{"compound": "zinc and hafnium co-doped AlN, hexagonal BN-like polymorph with planarity enforced, 12.5% and 12.5% of cation sites respectively", "system": "no applied stress, one SQS realization with cell contents Al36Zn6Hf6N48", "method": "r2SCAN", "remark": "not checked against measurements", "total energy difference with respect to the wurtzite phase [meV per formula unit]": 174.7}
{"compound": "atomic H adsorbed on Co(0001), with a full layer of H in fcc hollows", "system": "θ = 1.19 nm⁻²", "method": "r2SCAN+rVV10", "minimum H-Co distance between adsorbate H and surface Co [Å]": 1.72}
{"compound": "Hf0.5Zr0.5O2:La (Pca2₁, 6.25% cation-site substitution, 1.56% of O sites vacant for charge balance)", "system": "single-domain (001) epitaxial film at -2% in-plane biaxial strain, single Hf15Zr15La2O63 SQS, 1 ∥ long axis, 3 ∥ polarization defined relative to the fluorite phase", "method": "r2SCAN+rVV10", "elastic stiffness coefficient C33, clamped-ion contribution [GPa]": 437}
{"compound": "one added water molecule (whole or as two hydroxyls) in amorphous In-Ga-Zn oxide (In:Ga:Zn = 1:1:2)", "system": "at a site beside a void where it rests at charge 0 as two hydroxyls, with O bonded to Ga at 1.85 Å, Zn at 2.07 Å, and O bonded to Zn at 2.03 Å, In at 2.19 Å, Zn at 2.44 Å, Fermi level at the conduction band minimum, against water vapour", "method": "DD-PBE0", "remark": "a learned potential made the glass; not checked against measurements, and a related check on crystals missed; without dispersion; one site in one model", "energy required to form the defect in charge state 0 [eV]": -1.03}
{"compound": "hydrogenated amorphous silicon nitride (SiN:H) with 20% H (modelled as Si44N62H26)", "system": "reaction Si-H + HBr → Si-Br + H2 of one molecule with one Si-H bond, at one 1.47 Å bond picked as typical, with the attacked Si bonded to 1 H and 3 N, and the leaving H to 1 Si", "method": "r2SCAN on r2SCAN+rVV10 geometries", "remark": "not checked against measurements; the glass is a bond-switching model", "relative energy ΔE of the reactant complex (free gas + empty glass = 0) [eV]": 0.93}
{"compound": "gas-phase reaction Al(CH3)F2 → AlF + CH3F", "method": "transition-state theory on ωB97M(2)//PBE0-D3(BJ) with Lindemann falloff", "remark": "the same calculation in ωB97M-V missed its lab check on main-group rates; the program warned about an electronic state", "log10 k(T, p) in s⁻¹ for T = 300 °C, p = 100 Pa, bath gas N2": -26.3}
{"compound": "Si(100)-(2×1):F with one F per dimer atom", "system": "etch step (*Si)2(*SiF)CF → the surface without it + CF2(g) (CF2 leaving, with its neighbour's F; C in place of the reacting Si atom), lateral cell size: 1.18 nm²", "method": "r2SCAN+rVV10", "remark": "this method missed its lab check on desorption; for the first to leave a perfect terrace", "ΔE_rxn (to separated products) [eV]": 6.53}
{"compound": "(101)-oriented alpha-cristobalite SiO2 with 4.9 Q3 Si-OH surface sites per nm²", "system": "band of the O-H stretch of OH bonded to Si (the lower in wavenumber of 2 such; one mode per cell) at the reacting site after the step Hf-O-H* + HfCl4 → Hf-O-HfCl3* + HCl (earlier: HfCl4 binds at O-H and loses Cl as HCl, then H2O replaces the grafted group's Cl with OH, releasing HCl (three times)), slab model with a cell area of 1.6 nm²", "method": "PBEsol", "remark": "not checked against measurements; the product may have lower forms", "IIR per cell (E ⊥ surface) [km/mol]": 6.1}
{"compound": "amorphous indium gallium oxide with an atomic In:Ga ratio of 3:1", "system": "H atom (of a hydroxyl; nearest O at 0.967 and 2.02 Å; its O has In at 2.15 Å (which has 6 O), In at 2.27 Å (5 O)) at interstitial H (charge -1; as a hydroxyl; nearest metals In at 2.5 Å, In at 2.7 Å, In at 2.7 Å, In at 2.7 Å and In at 2.8 Å)", "method": "HSE06 on r2SCAN geometries", "remark": "such values missed their lab check, which had only other elements; a learned potential made the glass; it may ionize in a larger cell; metals trap two of the electrons, and in HSE06 such forms are almost never as stable as charge +1", "²H quadrupole coupling constant C_Q [MHz]": 0.294, "asymmetry parameter η of the electric field gradient tensor": 0.07}
{"compound": "(11-24)[1-100] STGB in hcp Re", "method": "r2SCAN + Landauer transport", "remark": "this method missed its lab check; may not be converged", "RA [fΩ m²]": 1.12, "mean reflection coefficient for electrons [%]": 60.1, "ballistic Landauer conductance per unit area [×10¹⁵ S/m²]": 0.5361}
{"compound": "a-InGaZnO (In:Ga:Zn = 1:3:2)", "system": "Zn atom (bonded to 4 O; 3.93 Å from the defect) at an O vacancy holding one H (charge +1; as H on metal; the missing O was bonded to 3 Ga and 1 Zn; nearest metals Ga at 1.8 Å, Ga at 2.2 Å, Ga at 2.3 Å, Zn at 2.3 Å and Ga at 2.9 Å)", "method": "r2SCAN", "remark": "not checked against measurements; a learned potential made the glass; without the cell's charged background, about 0.2 eV higher per unit of positive charge; with the core hole its sign may differ", "Zn 1s binding energy shift in the initial-state approximation, relative to the Zn mean in the pristine film [eV]": 0.22, "initial-state zinc 1s core-electron binding energy minus that of the same atom without the defect [eV]": 0.19}
{"compound": "anatase TiO2", "space_group": "I41/amd", "system": "Pt on Ti's site", "method": "HSE06", "nearest-neighbor Pt-O distance (charge state +1) [Å]": 1.93, "platinum displacement from the lattice site in the +1 charge state [Å]": 0.00, "nearest-neighbor Pt-O distance (charge state 0) [Å]": 1.98, "platinum displacement from the lattice site in the 0 charge state [Å]": 0.00, "nearest-neighbor Pt-O distance (charge state -2) [Å]": 1.94, "platinum displacement from the lattice site in the -2 charge state [Å]": 0.82}